First-principles data

compound & symmetry & case & functional & remark & d$_{NN}$(Sn–Ge) at q = -2 [Å] & Sn displacement from the ideal lattice site, charge state -2 [Å] \\
\hline
Ge4SeS3 & P-1 & Sn on S's site, an ordered alloy, on the 2i site with 3 Ge neighbours at a mean 2.43 Å & DD-RSH-CAM & this charge state isn't settled & 2.68 & 0.18 \\